Computed values

Calculations on TiZrV2Si2 (space group I4mm) with N12 yield a density of states within about 0.2 eV of the Fermi level of 0.605 states/eV per atom.
Calculations on FeNi2HgN (space group P4/mmm) with LDA (VWN) yield a density of states within about 0.2 eV of the Fermi level of 0.915 states/eV per atom, a spin polarisation near the Fermi level of -36.34 % and a largest spin moment on one atom of 2.014 μB.
With PBEsol, we obtain for TiHfZr2 (space group P4/mmm) (on the lattice of ScHfZr2) a density of states within about 0.2 eV of the Fermi level of 1.704 states/eV per atom, a mean Fermi velocity of 3.495 10⁵ m/s, a Drude plasma energy (mean over directions) of 5.686 eV, a Drude plasma energy (in the basal plane) of 5.744 eV, a Drude plasma energy (along c) of 5.570 eV and a resistivity times mean free path, ρλ (mean over directions) of 6.314 10⁻¹⁶ Ω m².
With r2SCAN+SOC, we obtain for CaLa2Zn (space group P4/mmm) (+1.6% biaxial strain in the (100) plane, other dimensions held) a density of states within about 0.2 eV of the Fermi level of 1.082 states/eV per atom, a mean Fermi velocity of 2.565 10⁵ m/s, an energy relative to the unstrained cell of 2.989 meV/atom and a mean in-plane stress, positive in tension of 0.847 GPa.
With TASK, we obtain for omega-Ti (+0.75% uniaxial strain along [0001]) a density of states within about 0.2 eV of the Fermi level of 0.704 states/eV per atom and a mean Fermi velocity of 2.444 10⁵ m/s.
With LDA, we obtain for Mn2B2Si (space group Cmmm) (-2.4% biaxial strain in the (001) plane, other dimensions held) a density of states within about 0.2 eV of the Fermi level of 0.502 states/eV per atom.
Calculations on Rh2PdAl3 (space group P4/mmm) with vdW-DF3-opt1 yield a density of states within about 0.2 eV of the Fermi level of 0.339 states/eV per atom.
Calculations on Ta2Nb2AsBi3 (space group Pmm2) with r2SCAN+D3(BJ)-ATM+SOC yield a density of states within about 0.2 eV of the Fermi level of 0.262 states/eV per atom.
Calculations on Hf2Ti2O (space group P4/mmm) (-1% uniaxial strain along [110]) with r2SCAN yield a density of states within about 0.2 eV of the Fermi level of 0.732 states/eV per atom, an energy relative to the unstrained cell of 1.239 meV/atom and a uniaxial stress, positive in tension of -2.335 GPa.
Calculations on ScZr2MgN (space group P4/mmm) (on the lattice of ScZr2ZnN) with rev-vdW-DF2 yield a density of states within about 0.2 eV of the Fermi level of 0.462 states/eV per atom.
Calculations on Ta2W3Ti2 (space group R-3m) (on the lattice of Ta2W3Mo2) with BEEF-vdW yield a density of states within about 0.2 eV of the Fermi level of 1.294 states/eV per atom.
With PBEsol, we obtain for Ta4N3 (space group I4/mmm) (+0.8% uniaxial strain along [001]) a density of states within about 0.2 eV of the Fermi level of 0.327 states/eV per atom, an energy relative to the unstrained cell of 1.420 meV/atom and a uniaxial stress, positive in tension of 4.760 GPa.
Calculations on NiAu (space group P4/nmm) (at 4 GPa) with LDA+SOC yield a density of states within about 0.2 eV of the Fermi level of 1.131 states/eV per atom, a largest spin moment on one atom of 0.408 μB and a largest orbital moment on one atom, in size of 0.044 μB.
With HSE06, we obtain for Sc3Au2Pt (space group P4/mmm) a density of states within about 0.2 eV of the Fermi level of 0.442 states/eV per atom.
With HSE06, we obtain for Nb4C2SnS (space group P-6m2) a density of states within about 0.2 eV of the Fermi level of 0.308 states/eV per atom.
With HISS, we obtain for Sc2SbTe (space group R-3m) a density of states within about 0.2 eV of the Fermi level of 0.405 states/eV per atom and a mean Fermi velocity of 6.069 10⁵ m/s.
Calculations on YZrC2 (space group P4/mmm) with HISS yield a density of states within about 0.2 eV of the Fermi level of 0.395 states/eV per atom and a mean Fermi velocity of 7.025 10⁵ m/s.
Calculations on YNiAuZn (space group R3m) (+0.75% biaxial strain in the (0001) plane) with r2SCAN+SOC yield a density of states within about 0.2 eV of the Fermi level of 0.533 states/eV per atom, a mean Fermi velocity of 5.392 10⁵ m/s, an energy relative to the unstrained cell of 1.028 meV/atom and a mean in-plane stress, positive in tension of 1.186 GPa.
With r2SCAN, we obtain for Ca2N2F (space group C2/c) (-1% biaxial strain in the (001) plane) a density of states within about 0.2 eV of the Fermi level of 0.266 states/eV per atom, an energy relative to the unstrained cell of 1.174 meV/atom and a mean in-plane stress, positive in tension of -1.295 GPa.
Calculations on Ba2Zn2GeSn (space group P-6m2) with v2-sregTM yield a density of states within about 0.2 eV of the Fermi level of 0.288 states/eV per atom.
Calculations on YbNi2Si2 (space group I4/mmm) with N12 yield a density of states within about 0.2 eV of the Fermi level of 0.595 states/eV per atom.
Calculations on Ag2AuIn (space group P4/mmm) (on the lattice of Pd2AuIn) with SCAN+rVV10 yield a density of states within about 0.2 eV of the Fermi level of 0.255 states/eV per atom and a mean Fermi velocity of 12.64 10⁵ m/s.
Calculations on ScY3Ag2 (space group P4/mmm) (on the lattice of LaY3Ag2) with rSCAN yield a density of states within about 0.2 eV of the Fermi level of 1.204 states/eV per atom.
Calculations on Mo2ZrN (space group Cmmm) with HSE06 yield a density of states within about 0.2 eV of the Fermi level of 0.595 states/eV per atom and a mean Fermi velocity of 4.012 10⁵ m/s.